Calculated properties

La2YScO (P4/mmm) | r2SCAN+rVV10 | mean Bader basin volume (La): 30.0 Å³ | mean Bader basin volume (Y): 28.9 Å³ | mean Bader basin volume (Sc): 22.4 Å³ | mean Bader basin volume (O): 13.3 Å³
La2AgSe (Cmcm, #63) | r2SCAN+rVV10 | bulk modulus: 63 GPa
Ga-jadeite (NaGaSi2O6) | r2SCAN shifted to the HSE06 gap | refractive index at long wavelengths: 1.66 | electronic permittivity: 2.75 | refractive index at 589 nm: 1.67 | birefringence at long wavelengths: 0.009 | birefringence at 589 nm: 0.009 | Abbe number: 76
Fr3RbS2 (P-4m2, #115) | r2SCAN+rVV10 | electron density of states mass: 0.30 m_e | effective density of conduction states at 300 K: 4.2e+18 per cm³ | distance to the next conduction band: 0.98 eV | hole mass: 2.3 m_e | hole density of states mass: 2.2 m_e | effective density of valence states at 300 K: 8.2e+19 per cm³
C5H8ClN5O6 (P-1, #2) | r2SCAN+rVV10 shifted to the HSE06 gap | onset of direct absorption at 1 per μm: 3.66 eV | calculated onset above band gap: 0.00 eV | onset of direct absorption at 10 per μm: 3.69 eV | direct absorption at 589 nm: 0.00 per μm | efficiency of an ideal solar cell 0.5 μm thick by direct absorption: 0.7 %
Er4NiGa12 (Im-3m, #229) | r²SCAN | elastic constant (C11): 165 GPa | elastic constant (C12): 51.0 GPa | elastic constant (C44): 62.0 GPa
Cs3As2Br6Cl3 (P-3m1, #164) | r2SCAN+rVV10 | nearest neighbours (As–Br): 2.49 Å | nearest neighbours (As–Cl): 2.72 Å | nearest neighbours (Cs–Cl): 3.60 Å
Ca2GaBi4 (I4/mmm, #139) | r2SCAN+rVV10 (remark: metallic, and in good metals electrons carry most of the heat) | bulk over shear modulus: 2.28 | longitudinal sound speed: 3.02 km/s | transverse sound speed: 1.59 km/s | mean sound speed: 1.78 km/s | Debye temperature: 169 K | minimum lattice thermal conductivity: 0.35 W/(m K)
Hf3Pd12Al (P4/mmm) | r²SCAN | unscreened plasma energy of free electrons: 2.59 eV | least unscreened plasma energy over polarisations: 1.76 eV | lowest plasmon: 9.66 eV | sunlight absorbed by an opaque piece: 45 % | daylight through a 10 nm film: 10 % | width of hyperbolic range: 0.00 eV
MgPtTeO6 (P-31c, #163) | r²SCAN | bulk modulus: 134 GPa
CaEuP2O7 (P-1, #2), Eu-151 Moessbauer spectrometry | r²SCAN | isomer shift against EuF3 (Eu): -14.7 mm/s | quadrupole coupling (Eu): -12.91 mm/s | field gradient Vzz (Eu): -10.3 ×10²¹ V/m² | field gradient's asymmetry (Eu): 0.83
Pt2SnBi2 (P21/m, #11) | r2SCAN+rVV10 | electrons per atom (filled shells, Bi 6s): 1.9 | band centre from the Fermi level (filled shells, Bi 6s): -10.98 eV | electrons per atom (filled shells, Bi 6p): 3.1 | band centre from the Fermi level (filled shells, Bi 6p): -3.06 eV